Calculated properties

DFT-PBE predicts that the sodium lithium tantalum oxide NaLiTa2O6 (R32, no. 155) has a directionally averaged hole effective mass (harmonic mean) of 2.390 m_0.
EAM (force field) predicts that Fe3CoNi8 (Pmmm) has an isotropic shear modulus μ (Hill approximation) of 67.78 GPa, an isotropic Young's modulus in the Voigt–Reuss–Hill (VRH) scheme of 178.1 GPa, a ν_VRH of 0.314, a polycrystalline P-wave velocity of 5.369 km s⁻¹, a S-wave velocity of the polycrystalline material of 2.797 km s⁻¹ and a Debye temperature (elastic) of 417.5 K.